Calculated properties

| Compound | Space group | System | Theory | Result | lab value |
|---|---|---|---|---|---|
| La2CdVO6 | P21/c | - | PBE+U | largest on-site spin moment 1.000 μB | - |
| monoclinic strontium cobalt iron fluoride (Sr$_{2}$CoFeF$_{9}$) | P2$_{1}$ | - | PBE+U | largest on-site spin moment 4.410 μB | - |
| monoclinic manganese mercury telluride (MnHg$_{2}$Te$_{3}$) | Cm | - | DFT (PBE) | largest on-site spin moment 4.703 μB | - |
| orthorhombic europium iron carbide (Eu$_{2}$FeC$_{4}$) | Ibam | - | PBE+U | largest on-site spin moment 6.670 μB | - |
| rhombohedral silver chromium telluride (AgCrTe$_{2}$) | R3m | - | revPBE+U | largest on-site spin moment 3.625 μB | - |
| monoclinic manganese cobalt zinc oxide (Mn$_{9}$Co$_{2}$ZnO$_{16}$) | C2 | - | PBE+U | largest on-site spin moment 4.550 μB | - |
| LiFeAsO4 | Pnma | on the lattice of LiFePO4 | DFT (LDA) | largest on-site spin moment 3.515 μB | - |
| monoclinic thallium manganese oxide (Tl$_{2}$Mn$_{4}$O$_{9}$) | C2/m | - | PBE+U | largest on-site spin moment 3.540 μB | - |
| monoclinic V$_{2}$Cs$_{2}$OF$_{10}$ | P2/c | - | DFT (r2SCAN) | largest on-site spin moment 0.000 μB | - |
| Mn2STe | Pm | - | hybrid DFT (HSE06) | largest on-site spin moment 4.277 μB | - |
| hexagonal NbFeS$_{2}$Se$_{2}$ | P-6m2 | - | hybrid DFT (HSE06) | largest on-site spin moment 2.819 μB | - |
| tetragonal barium iron niobate | P4/mmm | ferromagnetic (110) sheets with alternating magnetization | HSE03 | largest on-site spin moment 4.124 μB | - |
| Ni2SeO6 | P42/mnm | - | PBE+U | largest on-site spin moment 1.570 μB | - |
| Ti5MnSb2 | I4/mcm | - | DFT (PBE) | largest on-site spin moment 0.960 μB | - |
| orthorhombic CaVO3 | Pnma | - | PBE+U | largest on-site spin moment 0.980 μB | - |
| rhombohedral Eu-Zn-Al compound Eu$_{2}$ZnAl$_{3}$ | R-3m | - | SCAN | largest on-site spin moment 6.627 μB | - |
| orthorhombic Co$_{2}$Li$_{2}$Ge$_{2}$O$_{7}$ | Ama2 | - | DFT (r2SCAN) | largest on-site spin moment 2.620 μB | - |
| tetragonal VMn$_{2}$P$_{2}$O$_{9}$ | I4cm | - | DFT (r2SCAN) | largest on-site spin moment 4.550 μB | - |
| orthorhombic potassium sodium chromium oxide (K$_{4}$NaCrO$_{4}$) | Pmmn | - | PBE+U | largest on-site spin moment 2.850 μB | - |
| trigonal sodium vanadium oxide (Na$_{3}$V$_{3}$O$_{8}$) | P-3m1 | - | PBE+U | largest on-site spin moment 1.800 μB | - |
| orthorhombic hafnium titanium chromium germanide (Hf$_{2}$TiCr$_{2}$Ge$_{3}$) | Cmcm | - | DFT (PBE) | largest on-site spin moment 1.450 μB | - |
| cubic lanthanum ruthenium aluminum oxide (La$_{2}$RuAlO$_{6}$) | Fm-3m | - | DFT (PBEsol) | largest on-site spin moment 0.464 μB; N(E) within ~0.2 eV of E$_{F}$ 0.386 states/eV per atom; spin polarisation of the electronic states near the Fermi level -32.63 % | - |
| orthorhombic rubidium vanadium fluoride (Rb$_{2}$VF$_{7}$) | Pmmn | - | PBE+U | largest on-site spin moment 0.000 μB | - |
| Cr2O3 | R-3c | -2% biaxial strain in the (0001) plane | DFT (PBEsol) | largest on-site spin moment 2.369 μB; E$_{strain}$ 5.903 meV/atom; ⟨σ$_{∥}$⟩ (tension positive) -4.787 GPa | unstrained Cr2O3 (R-3c): ordered moment 2.76 μB (for Cr, extrapolated to 0 K) |